First-principles data

compound; theory; remark; result
amorphous Si68Al14Ge12La6 oxide; r2SCAN+rVV10; a learned potential made the glass; "density 2.712 g/cm³; Young's modulus 63.5 GPa; mean coordination of the cations 4.18; mean bond length 1.742 Å; formation energy -2.85 eV/atom"
amorphous Si61Ta34Al5 oxide; DFT (r2SCAN); a learned potential made the glass; formation energy -2.922 eV/atom